amorphous Si3N4 with 4.3 NH2 and 4.3 NH per nm², tricarbonyl(trimethylenemethane)ruthenium adsorbed on a full inhibitor layer of 1,2,4-triazole (bound by triazole + NH2* → C2H2N3* + NH3; 3.4 per nm²), less one molecule per cell,, 1.16 nm² cell | transition-state theory on HSE06-D3(BJ)//r2SCAN+rVV10 (remark: not checked against measurements; one patch of a glass that a learned potential made; the slab has a lower form; with estimated vibrations) | Arrhenius activation energy of molecular desorption at 250 °C: 0.69 eV | base-10 logarithm of the rate constant for desorption of the intact molecule in s⁻¹ at 150 °C: 9.4 | base-10 logarithm of the rate constant for desorption of the intact molecule in s⁻¹ at 250 °C: 10.9 | base-10 logarithm of the rate constant for desorption of the intact molecule in s⁻¹ at 350 °C: 12.0
amorphous MoO₃ with an OH density of 4.1 nm⁻², as a model of native Mo oxide, RuO4 adsorbed, in-plane cell area 1.46 nm² | transition-state theory on optB88-vdW//r2SCAN+rVV10 (remark: not checked against measurements; one patch of a glass that a learned potential made) | Arrhenius activation energy of molecular desorption at 250 °C: 0.43 eV | base-10 logarithm of the rate constant for desorption of the intact molecule in s⁻¹ at 150 °C: 10.5 | base-10 logarithm of the rate constant for desorption of the intact molecule in s⁻¹ at 250 °C: 11.5 | base-10 logarithm of the rate constant for desorption of the intact molecule in s⁻¹ at 350 °C: 12.1 | base-10 logarithm of the rate constant for desorption of the intact molecule in s⁻¹ at 450 °C: 12.6
clean TiN (100) facet, (1-ethyl-1,4-cyclohexadiene)(ethylbenzene)ruthenium adsorbed on a full inhibitor layer of butanal (bound by butanal → C4H7O* + ½ H2; 5.6 per nm²), less one molecule per cell,, in-plane cell area 1.78 nm² | transition-state theory on optB88-vdW//r2SCAN+rVV10 (remark: not checked against measurements; with estimated vibrations) | Arrhenius activation energy of molecular desorption at 250 °C: 0.81 eV | base-10 logarithm of the rate constant for desorption of the intact molecule in s⁻¹ at 150 °C: 9.4 | base-10 logarithm of the rate constant for desorption of the intact molecule in s⁻¹ at 250 °C: 11.3 | base-10 logarithm of the rate constant for desorption of the intact molecule in s⁻¹ at 350 °C: 12.5
bare W(110), (cyclopentadienyl)tris(dimethylamido)hafnium adsorbed on a full inhibitor layer of C6H6 (bound by C6H6 → C6H5* + ½ H2; 2.7 per nm²), 1.48 nm² cell | transition-state theory on rev-vdW-DF2//r2SCAN+rVV10 (remark: not checked against measurements; with estimated vibrations) | Arrhenius activation energy of molecular desorption at 250 °C: 0.67 eV | base-10 logarithm of the rate constant for desorption of the intact molecule in s⁻¹ at 150 °C: 11.1 | base-10 logarithm of the rate constant for desorption of the intact molecule in s⁻¹ at 250 °C: 12.6
clean Ru(0001), RuO4 adsorbed on a full inhibitor layer of trimethoxy(propyl)silane (bound by Si(nPr)(OMe)3 → SiC6H15O3* + ½ H2; 1.9 per nm²), in-plane cell area 1.57 nm² | transition-state theory on r2SCAN+rVV10 (remark: not checked against measurements; with estimated vibrations) | Arrhenius activation energy of molecular desorption at 250 °C: 3.99 eV | lg(A/s⁻¹) for desorption of the undissociated molecule, T = 250 °C: 17.7 | base-10 logarithm of the rate constant for desorption of the intact molecule in s⁻¹ at 150 °C: -29.8 | base-10 logarithm of the rate constant for desorption of the intact molecule in s⁻¹ at 250 °C: -20.7 | base-10 logarithm of the rate constant for desorption of the intact molecule in s⁻¹ at 350 °C: -14.6
a-SiO₂ slab with 4.1 surface OH per nm², WF6 adsorbed, in-plane cell area 1.45 nm² | transition-state theory on r2SCAN+rVV10 (remark: not checked against measurements; one patch of a glass that a learned potential made; the slab has a lower form) | Arrhenius activation energy of molecular desorption at 250 °C: 0.45 eV | lg(A/s⁻¹) for desorption of the undissociated molecule, T = 250 °C: 15.7 | base-10 logarithm of the rate constant for desorption of the intact molecule in s⁻¹ at 150 °C: 10.2 | base-10 logarithm of the rate constant for desorption of the intact molecule in s⁻¹ at 250 °C: 11.3 | base-10 logarithm of the rate constant for desorption of the intact molecule in s⁻¹ at 350 °C: 12.0 | base-10 logarithm of the rate constant for desorption of the intact molecule in s⁻¹ at 450 °C: 12.4
a-Al₂O₃ slab with 7.2 surface OH per nm², MoCl5 adsorbed on a full inhibitor layer of acetylacetone (enol) (bound by Hacac + OH* → C5H7O2* + H2O; 3.6 per nm²), less one molecule per cell,, in-plane cell area 1.11 nm² | transition-state theory on r2SCAN+rVV10 (remark: not checked against measurements; a better pose may have been missed; one patch of a glass that a learned potential made; the adsorbed precursor has a lower state, perhaps behind a barrier; the slab has a lower form; with estimated vibrations) | Arrhenius activation energy of molecular desorption at 400 °C: 0.60 eV | lg(A/s⁻¹) for desorption of the undissociated molecule, T = 400 °C: 16.5 | base-10 logarithm of the rate constant for desorption of the intact molecule in s⁻¹ at 250 °C: 10.7 | base-10 logarithm of the rate constant for desorption of the intact molecule in s⁻¹ at 400 °C: 12.0 | base-10 logarithm of the rate constant for desorption of the intact molecule in s⁻¹ at 550 °C: 12.8
a-Ta₂O₅ slab with 4.7 surface OH per nm², tetrakis(tert-butoxo)hafnium adsorbed, in-plane cell area 1.27 nm² | transition-state theory on rev-vdW-DF2//r2SCAN+rVV10 (remark: not checked against measurements; crowded by its periodic images; one patch of a glass that a learned potential made; the slab has a lower form) | Arrhenius activation energy of molecular desorption at 250 °C: 1.90 eV | base-10 logarithm of the rate constant for desorption of the intact molecule in s⁻¹ at 150 °C: -0.7 | base-10 logarithm of the rate constant for desorption of the intact molecule in s⁻¹ at 250 °C: 3.7 | base-10 logarithm of the rate constant for desorption of the intact molecule in s⁻¹ at 350 °C: 6.6 | base-10 logarithm of the rate constant for desorption of the intact molecule in s⁻¹ at 450 °C: 8.7
a-HfO₂ slab with 6.7 surface OH per nm², dichlorobis(cyclopentadienyl)hafnium adsorbed on a full inhibitor layer of bis(dimethylamino)dimethylsilane (bound by SiMe2(NMe2)2 + H* → SiC4H12N* + C2H7N; 1.7 per nm²), less one molecule per cell,, in-plane cell area 1.19 nm² | transition-state theory on HSE06-D3(BJ)//r2SCAN+rVV10 (remark: not checked against measurements; one patch of a glass that a learned potential made; with estimated vibrations) | Arrhenius activation energy of molecular desorption at 250 °C: 1.50 eV | base-10 logarithm of the rate constant for desorption of the intact molecule in s⁻¹ at 150 °C: -0.2 | base-10 logarithm of the rate constant for desorption of the intact molecule in s⁻¹ at 250 °C: 3.2 | base-10 logarithm of the rate constant for desorption of the intact molecule in s⁻¹ at 350 °C: 5.5
bare Mo(110), MoOCl4 adsorbed on a full inhibitor layer of (dimethylamino)trimethylsilane (bound by SiMe3(NMe2) → SiC5H14N* + ½ H2; 2.0 per nm²), less one molecule per cell,, 1.54 nm² cell | transition-state theory on optB88-vdW//r2SCAN+rVV10 (remark: not checked against measurements; with estimated vibrations) | Arrhenius activation energy of molecular desorption at 400 °C: 6.42 eV | base-10 logarithm of the rate constant for desorption of the intact molecule in s⁻¹ at 250 °C: -44.3 | base-10 logarithm of the rate constant for desorption of the intact molecule in s⁻¹ at 400 °C: -30.5 | base-10 logarithm of the rate constant for desorption of the intact molecule in s⁻¹ at 550 °C: -21.8
clean Cu(111), HfCl4 adsorbed on a full inhibitor layer of pyrrole (bound by pyrrole → C4H4N* + ½ H2; 4.0 per nm²), in-plane cell area 1.48 nm² | transition-state theory on r2SCAN+rVV10 (remark: not checked against measurements; the inhibitors move aside, over an unknown barrier; with estimated vibrations) | Arrhenius activation energy of molecular desorption at 250 °C: 1.14 eV | lg(A/s⁻¹) for desorption of the undissociated molecule, T = 250 °C: 16.8 | base-10 logarithm of the rate constant for desorption of the intact molecule in s⁻¹ at 150 °C: 3.2 | base-10 logarithm of the rate constant for desorption of the intact molecule in s⁻¹ at 250 °C: 5.8 | base-10 logarithm of the rate constant for desorption of the intact molecule in s⁻¹ at 350 °C: 7.6
hydroxylated (1̄11) surface of monoclinic ZrO₂, with 4.5 bridging OH groups per nm², bis(ethylcyclopentadienyl)ruthenium adsorbed on a full inhibitor layer of butanethiol (bound by BuSH + OH* → C4H9S* + H2O; 3.0 per nm²), less one molecule per cell,, in-plane cell area 1.33 nm² | transition-state theory on optB88-vdW//r2SCAN+rVV10 (remark: not checked against measurements; with estimated vibrations) | Arrhenius activation energy of molecular desorption at 250 °C: 1.23 eV | base-10 logarithm of the rate constant for desorption of the intact molecule in s⁻¹ at 150 °C: 3.6 | base-10 logarithm of the rate constant for desorption of the intact molecule in s⁻¹ at 250 °C: 6.4 | base-10 logarithm of the rate constant for desorption of the intact molecule in s⁻¹ at 350 °C: 8.3